First-principles data

LAK on r2SCAN geometries run on a-In-Zn-O (cation ratio In:Zn = 2:1), In atom (bonded to 4 O; to 5 O without the defect; 2.03 Å from the defect) at an O vacancy (charge +2; the missing O was bonded to 3 In; nearest metals In at 2.0 Å, In at 2.5 Å, In at 3.4 Å, In at 3.5 Å and In at 3.7 Å) (remark: such values missed their lab check, which had only other elements; a learned potential made the glass) finished: C_Q (e²qQ/h) of ¹¹⁵In = 344 MHz
PW6B95-D3(BJ)//ωB97X-D3(BJ) run on Ir(hfac)(CO) + SiH2Cl2 → Ir(SiH2Cl)(hfac)Cl(CO) (gas phase, oxidative addition), hfac: hexafluoroacetylacetonate (remark: the same calculation in ωB97M-V missed its lab check on transition metals' reaction enthalpies) finished: reaction enthalpy ΔH_r (298 K) = -179.9 kJ/mol
HSE run on baddeleyite (ZrO2), complex formed by a Cl atom occupying an O lattice site and an O-site vacancy, charge 0, spin 1/2, on the O site with 3 Zr at a mean 2.09 Å and the O site with 3 Zr at a mean 2.09 Å, about C1 symmetry, nucleus: Zr with 7 O at 2.07 to 2.27 Å, 3.09 Å from the atom with the most spin (remark: not checked against measurements) finished: C_Q(⁹¹Zr) = -10.1 MHz, η_EFG = 0.54
harmonic transition-state theory on r2SCAN+rVV10//rev-vdW-DF2 run on reaction Ni(acac)* → Ni(CH3C(O)CHC(CH2)O)* + H* on Al-terminated NiAl(100), acac: acetylacetonate (remark: the same calculation in rev-vdW-DF2 missed its lab check on barriers) finished: log10 k_fwd (s⁻¹) at 200 °C = 4.5, log10 k_fwd (s⁻¹) at 300 °C = 5.9, log10 k_fwd (s⁻¹) at 400 °C = 6.8, log10 of the reverse reaction rate per site in s⁻¹ at unit coverages and 300 °C = -2.8